First-principles data

- antiferroelectric lead(II) zirconate, tungsten at the lead position, 4h Wyckoff site, 8 O neighbours, mean distance 2.73 Å: r2SCAN with HSE06 band edges (remark: spin-orbit coupling matters here, and is left out; less sure for a partly filled d or f shell; the host's gap is unsure) (2+/4+) level relative to the valence band maximum 2.41 eV, (2+/4+) level's depth below the conduction band minimum 1.44 eV, (2−/−) level relative to the valence band maximum 3.22 eV, (2−/−) level's depth below the conduction band minimum 0.63 eV, (4−/2−) level relative to the valence band maximum 3.36 eV, (4−/2−) level's depth below the conduction band minimum 0.50 eV
- ordered AlSb₀.₁₂₅As₀.₈₇₅ [F-43m], sulfur at the antimony position, ordered alloy: DD-RSH-CAM + a hydrogenic model with r2SCAN's band mass (remark: this method missed its lab check) (0/+) level relative to the valence band maximum 1.75 eV, (0/+) level's depth below the conduction band minimum 0.03 eV